Simulation summary

Within GFN1-xTB (tight binding), Chevrel-phase AgMo$_{6}$Se$_{8}$ is found to have a volume per atom of 21.8 Å³/atom.
Co8Pt (space group I4/mmm) (-0.5% uniaxial strain along [110]) was studied in DFT (PBEsol), where its a-axis lattice constant equals 7.472 Å, its unit cell dimension c equals 3.533 Å, its crystal density equals 11.22 g/cm3, its average nearest-neighbor distance equals 2.413 Å, its smallest first-neighbour distance of platinum equals 2.537 Å and its distance from platinum to the furthest atom in its first coordination sphere equals 2.549 Å.
CdAg$_{2}$GeSSe$_{3}$ (space group P1) was studied in HSE06 hybrid DFT, where its crystal density equals 5.398 g/cm3, its average nearest-neighbor distance equals 2.426 Å, its a-axis lattice constant equals 7.315 Å, its unit-cell edge length b equals 7.352 Å and its unit cell dimension c equals 8.244 Å.
Within GW (G₀W₀@HSE06), Pt$_{2}$Ge$_{2}$TeSe (space group P2$_{1}$) (+1% axial strain in the [010] direction) is found to have a computed band gap of 0.85 eV.
Cr$_{2}$Ta$_{5}$ (space group R-3m) (+1.5% isotropic strain within the (0001) plane) was studied in optB86b-vdW, where its D(E) averaged from about 0.2 eV below to about 0.2 eV above E$_{F}$ equals 1.071 states/eV per atom.
Within HSE06 hybrid DFT, CsInBiH (space group P3m1) (+2% biaxial strain in the (0001) plane) is found to have a volume per atom of 34.6 Å³/atom.
Within RPA@r2SCAN, RhCsS$_{2}$ (space group R-3m) (remark: doubtful: it includes the strain energy of another functional's geometry) is found to have a formation energy from the elements of -0.92 eV per atom.
Within r2SCAN meta-GGA, Ga$_{3}$In$_{3}$PSb$_{5}$ (space group Pm) (+1.6% axial strain in the [001] direction) is found to have an a-axis lattice constant of 7.615 Å, a unit-cell edge length b of 4.393 Å, a unit cell dimension c of 10.99 Å, a crystal density of 5.391 g/cm3, an average nearest-neighbor distance of 2.637 Å and a smallest first-neighbour distance of gallium of 2.623 Å.
Co2NiCuAl4 (space group Pmm2) was studied in DFT (PBEsol), where its a-axis lattice constant equals 2.833 Å, its unit-cell edge length b equals 4.063 Å, its unit cell dimension c equals 8.165 Å, its crystal density equals 6.150 g/cm3 and its average nearest-neighbor distance equals 2.455 Å.
Within r2SCAN meta-GGA, SnZnTi (space group P6$_{3}$/mmc) (remark: doubtful: the cell is unstable against strain in DFT) is found to have a bulk modulus B of 97 GPa.
Within rVV10, C$_{10}$H$_{34}$N$_{4}$Li$_{2}$O$_{22}$P$_{4}$ (space group P-1) (remark: doubtful: the cell isn't fully relaxed) is found to have a volume per atom of 8.6 Å³/atom.
Au$_{3}$AgPd$_{4}$Ti$_{4}$ (space group Imm2) was studied in r2SCAN meta-GGA (remark: doubtful: it includes the strain energy of another functional's geometry), where its formation energy from the elements equals -0.56 eV per atom.